Formula; Case; Method; Remark; Thermochemical threshold energy at 0 K [eV]
gas-phase dissociative ionization e⁻ + AuMe(CNMe) → AuMe⁺ + CNMe + 2 e⁻; CNMe: methyl isocyanide; CCSD(T)//ωB97X-D3(BJ); not checked against measurements; 11.26
gas-phase dissociative electron attachment e⁻ + SiH3(CH2Ph) → SiH2(CH2Ph) + H⁻; -; ωB97M-V//ωB97X-D3(BJ); not checked against measurements; 3.18
gas-phase dissociative ionization e⁻ + InCl(OtBu) → InCl + OtBu⁺ (rearranged) + 2 e⁻; -; B2GP-PLYP-D3(BJ)//ωB97X-D3(BJ); not checked against measurements; 7.01
the gas-phase dissociative ionization e⁻ + H3PO3 → PO(OH)2⁺ + H + 2 e⁻; parent molecule: phosphonic acid; ωB97M-V//ωB97X-D3(BJ); not checked against measurements; 11.94
ion-pair channel e⁻ + As(CF3)2(g) → As(CF3)⁺(g, rearranged) + CF3⁻(g) + e⁻; -; PBE0-D3(BJ)//ωB97X-D3(BJ); not checked against measurements; 9.51
gas-phase dissociative ionization e⁻ + TiCpH3 → TiCpH2⁺ (rearranged) + H + 2 e⁻; -; CCSD(T)//ωB97X-D3(BJ); "not checked against measurements; some of this molecule's thresholds have a large triples correction"; 8.99
the gas-phase dissociative ionization e⁻ + SiMe2(tBu) → SiMe(tBu) + CH3⁺ + 2 e⁻; -; ωB97M-V//ωB97X-D3(BJ); not checked against measurements; 12.37
the gas-phase dissociative ionization e⁻ + PH(CF3) → PH + CF3⁺ + 2 e⁻; -; r²SCAN-D4//ωB97X-D3(BJ); not checked against measurements; 11.82
dissociative ionization of gas-phase CHF2OCH3 by electron impact to give CHF2OCH2⁺ + H + 2e⁻; parent molecule: difluoromethyl methyl ether; CCSD(T)//ωB97X-D3(BJ); -; 11.98
gas-phase dissociative ionization e⁻ + Mo(C4H6)(CO) → Mo(CO)⁺ + 1,3-C4H6 + 2 e⁻; ligand: butadiene; PBE0-D3(BJ)//ωB97X-D3(BJ); not checked against measurements; 9.31
gas-phase electron-impact dissociative ionization NiO2 + e⁻ → O⁺ + NiO + 2e⁻; -; CCSD(T)//ωB97X-D3(BJ); "not checked against measurements; a ground state's spin is unsure"; 16.16
F⁻ + SiCl2Br⁺ ion-pair channel of gas-phase SiFCl2Br under electron impact; -; B2GP-PLYP-D3(BJ)//ωB97X-D3(BJ); not checked against measurements; 10.84